First-principles data

Task: estimate the DFT-r2SCAN result for Co6NiPd (space group Pm, monoclinic) (Pm site ordering, fraction of unlike pairs = 56%).
Answer: formation enthalpy 0.0 eV atom⁻¹

Q: What does DFT-r2SCAN give for Cu2CdSnSeTe3 (space group Aem2, orthorhombic)?
A: The formation enthalpy is -0.3 eV atom⁻¹.

Q: What does DFT-HSE06 give for Fe2PtMnNi4 (space group P4/mmm, tetragonal) (remark: doubtful: it includes the strain energy of another functional's geometry)?
A: The formation enthalpy is -0.2 eV atom⁻¹.

Task: estimate the SCAN result for SnPtS4 (space group Imma, orthorhombic).
Answer: formation enthalpy -0.5 eV atom⁻¹

Q: What does PET-OMAD-S (machine-learned potential) give for HfBi (space group P63/mmc, hexagonal)?
A: The formation enthalpy is -0.1 eV atom⁻¹.

Q: What does DFT-PBEsol give for Mg2BeCd3S6 (space group P3m1, trigonal)?
A: The formation enthalpy is -0.9 eV atom⁻¹.

Q: What does DFT-HSE06 give for MgVF6 (space group C2/m) (C2/m order with 56% unlike pairs)?
A: The formation enthalpy is -3.3 eV atom⁻¹.

Q: What does DFT (LDA) give for PdNiCuSn (space group Pmmm, orthorhombic)?
A: The formation enthalpy is -0.2 eV atom⁻¹.